Relaxed structures from a DFT study of the etch step (*O)2SiF2 + H2O(g) → (*O)SiF2(OH) + *OH (H2O breaking the Si-O back bond; once the site has reacted with 2 HF) on bare α-quartz SiO2(0001), closed by siloxane bridges

They can include metastable forms and reference structures, such as a clean host or a free molecule. Learned potentials proposed many of the starting structures, and made any amorphous part.

A slab (FH15O77Si35), relaxed in r2SCAN+rVV10 with the first 56 atoms held:
128
Lattice="12.8783 0 0 -6.4392 11.153 0 0 0 22.5" pbc="T T F"
O 4.898 0.035 6
H 0.004 0.703 6.009
O 0.299 1.628 6
H 8.283 2.296 6.009
O 8.578 3.221 6
H 3.683 3.89 6.009
O 3.978 4.815 6
H -0.916 5.483 6.009
O -0.621 6.408 6
H 7.363 7.076 6.009
O 7.658 8.001 6
H 2.764 8.669 6.009
O 3.058 9.595 6
H -1.836 10.263 6.009
H 6.634 0.006 6.192
H 2.035 1.599 6.192
H 10.314 3.192 6.192
H 5.714 4.786 6.192
H 1.115 6.379 6.192
H -3.484 7.972 6.192
H 4.794 9.565 6.192
O 7.541 0.274 6.441
O 2.942 1.867 6.441
O -1.658 3.46 6.441
O 6.621 5.053 6.441
O 2.022 6.647 6.441
O -2.578 8.24 6.441
O 5.701 9.833 6.441
Si 4.106 0.968 7.098
Si -0.493 2.562 7.098
Si 7.786 4.155 7.098
Si 3.187 5.748 7.098
Si -1.413 7.341 7.098
Si 6.866 8.935 7.098
Si 2.267 10.528 7.098
O 9.677 0.513 7.697
O 5.077 2.107 7.697
O 0.478 3.7 7.697
O 8.757 5.293 7.697
O 4.157 6.887 7.697
O -0.442 8.48 7.697
O -5.042 10.073 7.697
O -0.869 1.538 8.291
O 7.41 3.131 8.291
O 2.81 4.724 8.291
O -1.789 6.317 8.291
O 6.49 7.911 8.291
O 1.891 9.504 8.291
O -2.709 11.097 8.291
Si 10.744 0.739 8.89
Si 6.144 2.333 8.89
Si 1.545 3.926 8.89
Si -3.054 5.519 8.89
Si 5.225 7.113 8.89
Si 0.625 8.706 8.89
Si -3.974 10.299 8.89
O 10.199 4.054 9.418
O 4.715 10.44 9.446
O 6.548 0.883 9.455
O 1.945 2.474 9.466
O 5.639 5.665 9.458
O 0.978 7.249 9.489
O -3.545 8.862 9.469
O 10.152 1.577 10.134
O 5.543 3.167 10.127
O 0.97 4.75 10.142
O -3.633 6.36 10.133
O 4.626 7.946 10.128
O 0.056 9.554 10.137
O -4.581 11.137 10.134
Si 1.883 1.479 10.724
Si 10.254 3.089 10.705
Si 5.565 4.666 10.715
Si 0.937 6.245 10.749
Si -3.617 7.856 10.723
Si 4.63 9.447 10.708
Si 0.049 11.053 10.725
H -0.479 2.962 11.356
O -1.303 3.433 11.543
O 7.736 0.284 11.68
O 0.562 1.656 11.685
O 3.119 1.808 11.701
O 4.261 4.791 11.671
O 6.83 4.978 11.669
O -0.348 6.25 11.738
O 2.197 6.619 11.69
O 7.949 7.986 11.666
O -2.36 8.177 11.692
O 3.325 9.569 11.661
O 5.886 9.79 11.665
O -1.257 11.151 11.684
O 9.064 3.31 11.775
Si 7.882 0.357 13.296
Si 0.515 1.471 13.327
Si 3.265 1.907 13.316
Si 4.235 4.628 13.295
Si 6.983 5.069 13.283
Si 2.335 6.699 13.306
Si 7.912 7.812 13.289
Si -2.234 8.268 13.31
Si 3.294 9.416 13.287
Si 6.028 9.88 13.277
Si -1.285 10.995 13.309
Si 8.955 3.058 13.373
Si -0.393 6.14 13.365
O -5.817 11.051 13.641
O 8.952 1.48 13.696
O 4.293 3.071 13.696
O 7.99 6.255 13.674
O 3.361 7.865 13.699
O -1.212 9.438 13.709
O 7.549 3.678 13.847
O 6.568 8.477 13.85
O 1.955 10.085 13.845
O 3.805 0.499 13.875
O 6.425 0.617 13.935
O 1.81 2.204 13.945
O -0.29 4.644 13.93
O 2.896 5.294 13.861
O 5.53 5.349 13.925
O -1.729 6.853 13.888
O 0.883 6.956 13.941
O -3.692 8.563 13.93
O 4.579 10.164 13.916
O -0.807 2.061 13.99
O 10.11 3.776 14.223
Si -1.229 3.509 14.564
F -1.042 3.507 16.121

A slab (F2H16O77Si35), relaxed in r2SCAN+rVV10 with the first 56 atoms held:
130
Lattice="12.8783 0 0 -6.4392 11.153 0 0 0 22.5" pbc="T T F"
O 4.898 0.035 6
H 0.004 0.703 6.009
O 0.299 1.628 6
H 8.283 2.296 6.009
O 8.578 3.221 6
H 3.683 3.89 6.009
O 3.978 4.815 6
H -0.916 5.483 6.009
O -0.621 6.408 6
H 7.363 7.076 6.009
O 7.658 8.001 6
H 2.764 8.669 6.009
O 3.058 9.595 6
H -1.836 10.263 6.009
H 6.634 0.006 6.192
H 2.035 1.599 6.192
H 10.314 3.192 6.192
H 5.714 4.786 6.192
H 1.115 6.379 6.192
H -3.484 7.972 6.192
H 4.794 9.565 6.192
O 7.541 0.274 6.441
O 2.942 1.867 6.441
O -1.658 3.46 6.441
O 6.621 5.053 6.441
O 2.022 6.647 6.441
O -2.578 8.24 6.441
O 5.701 9.833 6.441
Si 4.106 0.968 7.098
Si -0.493 2.562 7.098
Si 7.786 4.155 7.098
Si 3.187 5.748 7.098
Si -1.413 7.341 7.098
Si 6.866 8.935 7.098
Si 2.267 10.528 7.098
O 9.677 0.513 7.697
O 5.077 2.107 7.697
O 0.478 3.7 7.697
O 8.757 5.293 7.697
O 4.157 6.887 7.697
O -0.442 8.48 7.697
O -5.042 10.073 7.697
O -0.869 1.538 8.291
O 7.41 3.131 8.291
O 2.81 4.724 8.291
O -1.789 6.317 8.291
O 6.49 7.911 8.291
O 1.891 9.504 8.291
O -2.709 11.097 8.291
Si 10.744 0.739 8.89
Si 6.144 2.333 8.89
Si 1.545 3.926 8.89
Si -3.054 5.519 8.89
Si 5.225 7.113 8.89
Si 0.625 8.706 8.89
Si -3.974 10.299 8.89
O 10.171 4.058 9.435
O 1.089 7.272 9.445
O 6.544 0.883 9.461
O 1.905 2.479 9.517
O 5.648 5.673 9.477
O -3.562 8.852 9.452
O 4.723 10.457 9.484
O 10.101 1.572 10.122
O 5.522 3.163 10.114
O 0.986 4.79 10.119
O -3.622 6.363 10.136
O 4.632 7.954 10.125
O 0.042 9.542 10.135
O -4.562 11.132 10.143
Si 10.315 3.07 10.686
Si 5.578 4.654 10.718
Si 0.978 6.286 10.708
Si -3.624 7.863 10.718
Si 4.638 9.443 10.733
Si 0.047 11.041 10.724
Si 1.898 1.461 10.76
O -1.074 3.299 11.245
H -0.454 2.542 11.313
O -0.36 6.447 11.601
O 7.746 0.259 11.67
O 3.127 1.808 11.734
O 4.292 4.783 11.693
O 6.874 4.894 11.656
O 2.21 6.577 11.714
O 7.94 7.967 11.663
O -2.385 8.234 11.683
O 3.336 9.533 11.693
O 5.891 9.781 11.7
O -1.25 11.138 11.694
O 0.591 1.538 11.768
O 9.32 3.386 11.914
H -0.668 4.055 12.576
Si -0.417 6.111 13.207
Si 7.899 0.328 13.285
Si 4.274 4.601 13.315
Si 7.035 5.015 13.268
Si 2.315 6.628 13.335
Si 7.926 7.768 13.284
Si -2.232 8.248 13.301
Si 3.288 9.365 13.318
Si 6.034 9.815 13.317
Si -1.264 10.964 13.318
Si 0.554 1.38 13.42
Si 3.289 1.88 13.352
O -0.32 4.522 13.379
Si 9.051 3.028 13.472
O 8.041 6.206 13.639
O 8.995 1.43 13.666
O 4.323 3.042 13.715
O 3.309 7.819 13.745
O -1.199 9.406 13.718
O -5.787 10.956 13.721
O -1.739 6.802 13.805
O 3.83 0.467 13.891
O 6.447 0.598 13.93
O 7.618 3.641 13.853
O 2.938 5.253 13.894
O 5.59 5.301 13.924
O 0.843 6.817 13.947
O 6.563 8.392 13.851
O -3.689 8.528 13.938
O 1.951 10.056 13.851
O -0.797 1.945 14.031
O 1.839 2.138 14.012
O 4.584 10.09 13.957
O 10.151 3.612 14.49
Si -1.506 2.827 15.182
F -0.549 3.772 15.977
F 10.806 1.819 16.246

A slab (F2H16O77Si35), relaxed in r2SCAN+rVV10 with the first 56 atoms held:
130
Lattice="12.8783 0 0 -6.4392 11.153 0 0 0 22.5" pbc="T T F"
O 4.898 0.035 6
H 0.004 0.703 6.009
O 0.299 1.628 6
H 8.283 2.296 6.009
O 8.578 3.221 6
H 3.683 3.89 6.009
O 3.978 4.815 6
H -0.916 5.483 6.009
O -0.621 6.408 6
H 7.363 7.076 6.009
O 7.658 8.001 6
H 2.764 8.669 6.009
O 3.058 9.595 6
H -1.836 10.263 6.009
H 6.634 0.006 6.192
H 2.035 1.599 6.192
H 10.314 3.192 6.192
H 5.714 4.786 6.192
H 1.115 6.379 6.192
H -3.484 7.972 6.192
H 4.794 9.565 6.192
O 7.541 0.274 6.441
O 2.942 1.867 6.441
O -1.658 3.46 6.441
O 6.621 5.053 6.441
O 2.022 6.647 6.441
O -2.578 8.24 6.441
O 5.701 9.833 6.441
Si 4.106 0.968 7.098
Si -0.493 2.562 7.098
Si 7.786 4.155 7.098
Si 3.187 5.748 7.098
Si -1.413 7.341 7.098
Si 6.866 8.935 7.098
Si 2.267 10.528 7.098
O 9.677 0.513 7.697
O 5.077 2.107 7.697
O 0.478 3.7 7.697
O 8.757 5.293 7.697
O 4.157 6.887 7.697
O -0.442 8.48 7.697
O -5.042 10.073 7.697
O -0.869 1.538 8.291
O 7.41 3.131 8.291
O 2.81 4.724 8.291
O -1.789 6.317 8.291
O 6.49 7.911 8.291
O 1.891 9.504 8.291
O -2.709 11.097 8.291
Si 10.744 0.739 8.89
Si 6.144 2.333 8.89
Si 1.545 3.926 8.89
Si -3.054 5.519 8.89
Si 5.225 7.113 8.89
Si 0.625 8.706 8.89
Si -3.974 10.299 8.89
O 1.931 2.47 9.442
O -3.558 8.848 9.448
O 4.696 10.433 9.442
O 6.553 0.885 9.454
O 10.182 4.061 9.451
O 5.638 5.675 9.486
O 0.971 7.25 9.5
O 5.516 3.163 10.114
O 0.959 4.761 10.142
O -3.636 6.362 10.13
O 4.584 7.943 10.111
O 0.069 9.563 10.145
O -4.551 11.119 10.136
O 10.196 1.599 10.151
Si 1.842 1.467 10.698
Si 10.381 3.106 10.745
Si 5.56 4.65 10.724
Si -3.639 7.859 10.712
Si 4.59 9.44 10.699
Si 0.032 11.068 10.733
Si 0.942 6.264 10.768
H -0.397 3.888 10.879
O -1.103 3.51 11.416
O 0.489 1.523 11.568
O 3.281 9.58 11.649
O 5.144 0.028 11.666
O 7.698 0.332 11.709
O 3.044 1.867 11.694
O 4.266 4.775 11.696
O 6.85 4.901 11.664
O 2.201 6.624 11.703
O 7.92 7.964 11.652
O -2.387 8.203 11.681
O 5.845 9.743 11.665
O -0.341 6.215 11.759
O 9.333 3.295 11.963
Si 0.347 1.411 13.178
Si 7.818 0.377 13.329
Si 3.092 1.927 13.315
Si 4.216 4.605 13.32
Si 7.004 5.002 13.278
Si 2.326 6.712 13.323
Si 7.874 7.778 13.273
Si -2.28 8.31 13.299
Si 3.24 9.438 13.275
Si 5.997 9.836 13.272
Si -1.372 11.054 13.295
Si -0.426 6.147 13.391
Si 9.053 3.021 13.528
O 11.729 1.833 13.607
O -5.863 11.016 13.634
O 7.981 6.221 13.654
O 3.332 7.895 13.706
O -1.287 9.498 13.706
O 3.689 0.523 13.84
O 8.932 1.432 13.801
O 4.132 3.063 13.755
O 7.592 3.63 13.846
O 6.516 8.423 13.837
O 1.889 10.083 13.836
O 6.349 0.653 13.938
O 1.589 2.213 13.853
O 2.908 5.33 13.889
O 5.552 5.256 13.936
O -1.751 6.905 13.869
O -3.748 8.559 13.915
O 4.542 10.171 13.908
O -0.445 4.67 14.034
O 0.867 6.946 13.951
H 11.268 1.186 14.158
O 10.04 3.688 14.598
Si -1.417 4.105 15.194
F -0.722 2.946 15.994
F -1.662 5.234 16.26

A slab (F2H16O77Si35), relaxed in r2SCAN+rVV10 with the first 56 atoms held:
130
Lattice="12.8783 0 0 -6.4392 11.153 0 0 0 22.5" pbc="T T F"
O 4.898 0.035 6
H 0.004 0.703 6.009
O 0.299 1.628 6
H 8.283 2.296 6.009
O 8.578 3.221 6
H 3.683 3.89 6.009
O 3.978 4.815 6
H -0.916 5.483 6.009
O -0.621 6.408 6
H 7.363 7.076 6.009
O 7.658 8.001 6
H 2.764 8.669 6.009
O 3.058 9.595 6
H -1.836 10.263 6.009
H 6.634 0.006 6.192
H 2.035 1.599 6.192
H 10.314 3.192 6.192
H 5.714 4.786 6.192
H 1.115 6.379 6.192
H -3.484 7.972 6.192
H 4.794 9.565 6.192
O 7.541 0.274 6.441
O 2.942 1.867 6.441
O -1.658 3.46 6.441
O 6.621 5.053 6.441
O 2.022 6.647 6.441
O -2.578 8.24 6.441
O 5.701 9.833 6.441
Si 4.106 0.968 7.098
Si -0.493 2.562 7.098
Si 7.786 4.155 7.098
Si 3.187 5.748 7.098
Si -1.413 7.341 7.098
Si 6.866 8.935 7.098
Si 2.267 10.528 7.098
O 9.677 0.513 7.697
O 5.077 2.107 7.697
O 0.478 3.7 7.697
O 8.757 5.293 7.697
O 4.157 6.887 7.697
O -0.442 8.48 7.697
O -5.042 10.073 7.697
O -0.869 1.538 8.291
O 7.41 3.131 8.291
O 2.81 4.724 8.291
O -1.789 6.317 8.291
O 6.49 7.911 8.291
O 1.891 9.504 8.291
O -2.709 11.097 8.291
Si 10.744 0.739 8.89
Si 6.144 2.333 8.89
Si 1.545 3.926 8.89
Si -3.054 5.519 8.89
Si 5.225 7.113 8.89
Si 0.625 8.706 8.89
Si -3.974 10.299 8.89
O 1.929 2.457 9.446
O 10.085 4.048 9.447
O -3.55 8.852 9.447
O 6.557 0.889 9.459
O 5.65 5.678 9.486
O 0.981 7.261 9.507
O 4.714 10.44 9.454
O 5.509 3.162 10.111
O -3.614 6.371 10.135
O 4.598 7.945 10.117
O 0.064 9.567 10.141
O 10.156 1.574 10.15
O 1.092 4.778 10.161
O -4.537 11.118 10.153
Si 1.897 1.469 10.705
Si 10.4 3.089 10.698
Si 5.576 4.649 10.718
Si -3.614 7.866 10.713
Si 4.612 9.44 10.706
Si 0.048 11.065 10.732
Si 0.974 6.254 10.765
O -0.978 3.459 11.072
H -0.373 2.746 11.322
O 0.557 1.525 11.642
O 6.881 4.873 11.649
O 5.173 0.028 11.682
O 7.727 0.317 11.698
O 3.087 1.862 11.715
O 4.294 4.79 11.702
O -0.325 6.224 11.742
O 2.212 6.659 11.724
O 7.946 7.971 11.654
O -2.366 8.222 11.681
O 3.315 9.574 11.672
O 5.873 9.746 11.672
O 9.466 3.355 11.998
Si 7.865 0.375 13.314
Si 0.437 1.35 13.269
Si 3.164 1.922 13.337
Si 4.258 4.617 13.323
Si 7.049 4.985 13.259
Si 2.338 6.705 13.339
Si 7.912 7.758 13.271
Si -2.251 8.304 13.3
Si 3.27 9.426 13.295
Si 6.028 9.796 13.28
Si -1.318 11.041 13.309
Si -0.413 6.128 13.361
Si 9.116 3.024 13.536
O 11.818 1.818 13.631
O 8.037 6.198 13.63
O 3.339 7.889 13.746
O -1.248 9.484 13.717
O -5.802 10.951 13.667
O 8.998 1.425 13.754
O 4.191 3.071 13.758
O 7.644 3.615 13.83
O 6.538 8.376 13.833
O 1.928 10.089 13.849
O 3.753 0.519 13.865
O 6.403 0.651 13.94
O 1.668 2.168 13.919
O 2.947 5.328 13.898
O 5.605 5.255 13.93
O -1.733 6.89 13.855
O -3.72 8.549 13.921
O 4.582 10.154 13.923
O -0.458 4.629 13.963
O 0.876 6.897 13.975
H 11.268 1.168 14.09
O 10.077 3.634 14.664
Si -1.365 4.095 15.19
F -0.623 2.97 15.995
F -1.581 5.251 16.232

A slab (F2H16O77Si35), relaxed in r2SCAN+rVV10 with the first 56 atoms held:
130
Lattice="12.8783 0 0 -6.4392 11.153 0 0 0 25" pbc="T T F"
O 4.898 0.035 6
H 0.004 0.703 6.009
O 0.299 1.628 6
H 8.283 2.296 6.009
O 8.578 3.221 6
H 3.683 3.89 6.009
O 3.978 4.815 6
H -0.916 5.483 6.009
O -0.621 6.408 6
H 7.363 7.076 6.009
O 7.658 8.001 6
H 2.764 8.669 6.009
O 3.058 9.595 6
H -1.836 10.263 6.009
H 6.634 0.006 6.192
H 2.035 1.599 6.192
H 10.314 3.192 6.192
H 5.714 4.786 6.192
H 1.115 6.379 6.192
H -3.484 7.972 6.192
H 4.794 9.565 6.192
O 7.541 0.274 6.441
O 2.942 1.867 6.441
O -1.658 3.46 6.441
O 6.621 5.053 6.441
O 2.022 6.647 6.441
O -2.578 8.24 6.441
O 5.701 9.833 6.441
Si 4.106 0.968 7.098
Si -0.493 2.562 7.098
Si 7.786 4.155 7.098
Si 3.187 5.748 7.098
Si -1.413 7.341 7.098
Si 6.866 8.935 7.098
Si 2.267 10.528 7.098
O 9.677 0.513 7.697
O 5.077 2.107 7.697
O 0.478 3.7 7.697
O 8.757 5.293 7.697
O 4.157 6.887 7.697
O -0.442 8.48 7.697
O -5.042 10.073 7.697
O -0.869 1.538 8.291
O 7.41 3.131 8.291
O 2.81 4.724 8.291
O -1.789 6.317 8.291
O 6.49 7.911 8.291
O 1.891 9.504 8.291
O -2.709 11.097 8.291
Si 10.744 0.739 8.89
Si 6.144 2.333 8.89
Si 1.545 3.926 8.89
Si -3.054 5.519 8.89
Si 5.225 7.113 8.89
Si 0.625 8.706 8.89
Si -3.974 10.299 8.89
O 10.172 4.058 9.435
O 1.088 7.272 9.445
O 6.544 0.883 9.461
O 1.905 2.479 9.517
O 5.648 5.673 9.476
O -3.562 8.852 9.451
O 4.723 10.457 9.484
O 10.101 1.572 10.122
O 5.522 3.163 10.114
O 0.986 4.79 10.119
O -3.622 6.363 10.136
O 4.632 7.954 10.125
O 0.042 9.542 10.134
O -4.562 11.132 10.143
Si 10.315 3.07 10.686
Si 5.578 4.654 10.718
Si 0.978 6.286 10.708
Si -3.625 7.863 10.718
Si 4.638 9.443 10.733
Si 0.046 11.041 10.723
Si 1.898 1.461 10.76
O -1.075 3.3 11.247
H -0.454 2.543 11.312
O -0.36 6.446 11.601
O 7.745 0.258 11.67
O 3.127 1.809 11.734
O 4.292 4.783 11.693
O 6.873 4.894 11.656
O 2.21 6.577 11.713
O 7.94 7.967 11.663
O -2.385 8.234 11.683
O 3.336 9.533 11.693
O 5.891 9.78 11.7
O -1.251 11.138 11.693
O 0.591 1.538 11.767
O 9.319 3.386 11.913
H -0.668 4.055 12.579
Si -0.417 6.111 13.208
Si 7.898 0.327 13.285
Si 4.274 4.601 13.315
Si 7.034 5.015 13.268
Si 2.315 6.628 13.334
Si 7.925 7.768 13.284
Si -2.233 8.248 13.301
Si 3.288 9.365 13.318
Si 6.034 9.815 13.317
Si -1.265 10.965 13.318
Si 0.554 1.38 13.419
Si 3.288 1.88 13.352
O -0.319 4.522 13.381
Si 9.05 3.027 13.471
O 8.041 6.206 13.638
O 8.994 1.43 13.665
O 4.322 3.042 13.716
O 3.309 7.819 13.745
O -1.199 9.407 13.717
O -5.786 10.956 13.721
O -1.739 6.802 13.805
O 3.829 0.467 13.891
O 6.446 0.598 13.929
O 7.617 3.64 13.853
O 2.937 5.253 13.894
O 5.59 5.301 13.924
O 0.843 6.818 13.947
O 6.564 8.392 13.851
O -3.689 8.527 13.938
O 1.951 10.056 13.851
O -0.799 1.944 14.029
O 1.838 2.138 14.012
O 4.584 10.09 13.957
O 10.151 3.611 14.489
Si -1.508 2.824 15.181
F -0.552 3.766 15.979
F 10.8 1.814 16.242

A slab (F2H18O78Si35), relaxed in r2SCAN+rVV10 with the first 56 atoms held:
133
Lattice="12.8783 0 0 -6.4392 11.153 0 0 0 25" pbc="T T F"
O 4.898 0.035 6
H 0.004 0.703 6.009
O 0.299 1.628 6
H 8.283 2.296 6.009
O 8.578 3.221 6
H 3.683 3.89 6.009
O 3.978 4.815 6
H -0.916 5.483 6.009
O -0.621 6.408 6
H 7.363 7.076 6.009
O 7.658 8.001 6
H 2.764 8.669 6.009
O 3.058 9.595 6
H -1.836 10.263 6.009
H 6.634 0.006 6.192
H 2.035 1.599 6.192
H 10.314 3.192 6.192
H 5.714 4.786 6.192
H 1.115 6.379 6.192
H -3.484 7.972 6.192
H 4.794 9.565 6.192
O 7.541 0.274 6.441
O 2.942 1.867 6.441
O -1.658 3.46 6.441
O 6.621 5.053 6.441
O 2.022 6.647 6.441
O -2.578 8.24 6.441
O 5.701 9.833 6.441
Si 4.106 0.968 7.098
Si -0.493 2.562 7.098
Si 7.786 4.155 7.098
Si 3.187 5.748 7.098
Si -1.413 7.341 7.098
Si 6.866 8.935 7.098
Si 2.267 10.528 7.098
O 9.677 0.513 7.697
O 5.077 2.107 7.697
O 0.478 3.7 7.697
O 8.757 5.293 7.697
O 4.157 6.887 7.697
O -0.442 8.48 7.697
O -5.042 10.073 7.697
O -0.869 1.538 8.291
O 7.41 3.131 8.291
O 2.81 4.724 8.291
O -1.789 6.317 8.291
O 6.49 7.911 8.291
O 1.891 9.504 8.291
O -2.709 11.097 8.291
Si 10.744 0.739 8.89
Si 6.144 2.333 8.89
Si 1.545 3.926 8.89
Si -3.054 5.519 8.89
Si 5.225 7.113 8.89
Si 0.625 8.706 8.89
Si -3.974 10.299 8.89
O 10.164 4.059 9.439
O 1.095 7.275 9.445
O 6.544 0.884 9.464
O 1.902 2.479 9.519
O 5.656 5.676 9.477
O -3.558 8.853 9.452
O 4.72 10.455 9.481
O 10.103 1.571 10.123
O 5.521 3.165 10.113
O 0.994 4.796 10.118
O -3.62 6.366 10.136
O 4.623 7.95 10.122
O 0.042 9.542 10.135
O -4.565 11.131 10.142
Si 10.332 3.069 10.687
Si 5.585 4.654 10.717
Si 0.985 6.289 10.708
Si -3.621 7.864 10.718
Si 4.633 9.44 10.728
Si 0.048 11.041 10.725
Si 1.894 1.459 10.762
O -1.044 3.3 11.206
H -0.442 2.532 11.321
O -0.354 6.457 11.599
O 7.746 0.257 11.673
O 3.136 1.803 11.725
O 4.301 4.791 11.693
O 6.884 4.884 11.653
O 2.216 6.578 11.716
O 7.943 7.968 11.664
O -2.384 8.237 11.686
O 3.334 9.533 11.693
O 5.89 9.767 11.691
O -1.248 11.135 11.698
O 0.599 1.535 11.778
O 9.358 3.385 11.932
H -0.654 4.056 12.557
Si -0.412 6.11 13.203
Si 7.902 0.327 13.287
Si 3.291 1.882 13.341
Si 4.284 4.602 13.313
Si 7.048 5.007 13.265
Si 2.32 6.627 13.336
Si 7.929 7.764 13.283
Si -2.23 8.247 13.303
Si 3.292 9.365 13.317
Si 6.04 9.809 13.305
Si -1.262 10.965 13.322
Si 0.554 1.374 13.438
O -0.315 4.521 13.363
Si 9.073 3.023 13.486
O 8.049 6.203 13.635
O 9.001 1.424 13.67
O 4.329 3.041 13.707
O 3.312 7.82 13.749
O -1.202 9.408 13.726
O -5.771 10.942 13.698
O -1.734 6.801 13.804
O 3.833 0.472 13.897
O 6.45 0.595 13.935
O 7.635 3.637 13.854
O 2.95 5.256 13.897
O 5.604 5.294 13.924
O 0.848 6.812 13.949
O 6.567 8.388 13.852
O -3.687 8.523 13.944
O 1.956 10.056 13.854
O -0.823 1.952 13.977
O 1.846 2.14 14.007
O 4.592 10.088 13.954
O 10.159 3.595 14.524
Si -1.482 2.798 15.186
F -0.549 3.769 15.971
F 10.809 1.782 16.238
H 1.449 0.656 16.439
O 0.575 1.053 16.396
H -0.003 0.461 16.884

A slab (F2H18O78Si35), relaxed in r2SCAN+rVV10 with the first 56 atoms held:
133
Lattice="12.8783 0 0 -6.4392 11.153 0 0 0 25" pbc="T T F"
O 4.898 0.035 6
H 0.004 0.703 6.009
O 0.299 1.628 6
H 8.283 2.296 6.009
O 8.578 3.221 6
H 3.683 3.89 6.009
O 3.978 4.815 6
H -0.916 5.483 6.009
O -0.621 6.408 6
H 7.363 7.076 6.009
O 7.658 8.001 6
H 2.764 8.669 6.009
O 3.058 9.595 6
H -1.836 10.263 6.009
H 6.634 0.006 6.192
H 2.035 1.599 6.192
H 10.314 3.192 6.192
H 5.714 4.786 6.192
H 1.115 6.379 6.192
H -3.484 7.972 6.192
H 4.794 9.565 6.192
O 7.541 0.274 6.441
O 2.942 1.867 6.441
O -1.658 3.46 6.441
O 6.621 5.053 6.441
O 2.022 6.647 6.441
O -2.578 8.24 6.441
O 5.701 9.833 6.441
Si 4.106 0.968 7.098
Si -0.493 2.562 7.098
Si 7.786 4.155 7.098
Si 3.187 5.748 7.098
Si -1.413 7.341 7.098
Si 6.866 8.935 7.098
Si 2.267 10.528 7.098
O 9.677 0.513 7.697
O 5.077 2.107 7.697
O 0.478 3.7 7.697
O 8.757 5.293 7.697
O 4.157 6.887 7.697
O -0.442 8.48 7.697
O -5.042 10.073 7.697
O -0.869 1.538 8.291
O 7.41 3.131 8.291
O 2.81 4.724 8.291
O -1.789 6.317 8.291
O 6.49 7.911 8.291
O 1.891 9.504 8.291
O -2.709 11.097 8.291
Si 10.744 0.739 8.89
Si 6.144 2.333 8.89
Si 1.545 3.926 8.89
Si -3.054 5.519 8.89
Si 5.225 7.113 8.89
Si 0.625 8.706 8.89
Si -3.974 10.299 8.89
O 10.191 4.058 9.426
O -3.559 8.852 9.447
O 6.551 0.882 9.453
O 1.905 2.474 9.498
O 5.649 5.67 9.469
O 1.051 7.266 9.471
O 4.708 10.446 9.472
O 10.131 1.572 10.127
O 5.534 3.166 10.12
O 0.978 4.775 10.13
O -3.626 6.361 10.135
O 4.638 7.95 10.131
O 0.056 9.549 10.137
O -4.585 11.129 10.137
Si 1.874 1.461 10.744
Si 10.269 3.078 10.695
Si 5.586 4.661 10.719
Si 0.958 6.269 10.728
Si -3.632 7.863 10.713
Si 4.629 9.444 10.73
Si 0.063 11.05 10.723
H -0.487 2.631 11.329
O -1.159 3.347 11.361
O 7.755 0.279 11.671
O 3.129 1.793 11.693
O 4.287 4.794 11.685
O 6.864 4.926 11.668
O -0.365 6.378 11.656
O 2.19 6.573 11.731
O 7.93 7.983 11.652
O -2.384 8.23 11.672
O 3.321 9.513 11.685
O 5.872 9.812 11.696
O -1.24 11.146 11.685
O 0.576 1.597 11.75
O 9.183 3.333 11.84
H -0.742 4.044 12.656
Si 7.906 0.357 13.29
Si 3.309 1.868 13.3
Si 4.286 4.6 13.303
Si 7.045 5.024 13.284
Si -0.447 6.131 13.271
Si 2.313 6.622 13.347
Si 7.906 7.802 13.277
Si -2.249 8.279 13.29
Si 3.265 9.37 13.312
Si 6.007 9.864 13.315
Si -1.251 10.973 13.309
Si 0.492 1.461 13.415
Si 9.071 3.043 13.449
O -0.381 4.515 13.475
O 8.017 6.246 13.648
O 9.001 1.445 13.687
O 4.329 3.035 13.684
O -1.192 9.415 13.704
O -5.853 11.037 13.716
O -1.763 6.842 13.818
O 3.288 7.823 13.756
O 6.558 8.448 13.846
O 1.926 10.062 13.836
O 3.828 0.464 13.868
O 6.445 0.617 13.927
O 7.629 3.653 13.86
O 2.936 5.237 13.897
O 5.586 5.3 13.932
O -3.705 8.576 13.912
O 1.862 2.163 13.96
O 0.847 6.778 13.996
O 4.551 10.103 13.952
O -0.743 2.152 14.086
O 10.213 3.735 14.274
Si -1.234 3.467 15.082
H 1.322 3.214 15.221
O 0.591 3.458 15.822
F -1.203 4.95 15.78
H 0.76 4.321 16.217
F 11.152 2.603 16.332
